Simulation summary

Ag2CuPS4 (Pmn21); DFT-r2SCAN; net magnetic moment μ: 0.00 μB per atom
Ho6P5 (C2/m); r2SCAN+rVV10 (remark: 4f moments left out); net magnetic moment μ: 0.00 μB per atom
brannerite-type MgV2O6 (C2/m); DFT-r2SCAN; net magnetic moment μ: 0.00 μB per atom
Mg2GdCa (P4/mmm, No. 123); r2SCAN+rVV10; net magnetic moment μ: 0.00 μB per atom
stillwellite-type barium borophosphate; DFT-r2SCAN; net magnetic moment μ: 0.00 μB per atom
Ni5Ba2Ge4 (C2/m, No. 12); r2SCAN+rVV10; net magnetic moment μ: 0.00 μB per atom
sarcopside ferrous phosphate; r2SCAN+U (remark: the magnetic order is undecided); net magnetic moment μ: 0.31 μB per atom
Ni4YbP2 (P4_2/mnm, No. 136); DFT-r2SCAN; net magnetic moment μ: 0.00 μB per atom